Simulation summary

- beta-oxygen (O): TPSSh computed bandgap 3.3 eV
- MgAl2GeO6 (space group R3), on the lattice of MgAl2SnO6: SCAN+rVV10 computed bandgap 4.5 eV
- C24H12Cl4N4O2S8 (space group P-1): HSE06+D3(BJ) computed bandgap 0.0 eV
- La2PdAs2 (space group P6_3/mmc), P = 0.5 GPa: r2SCAN computed bandgap 0.0 eV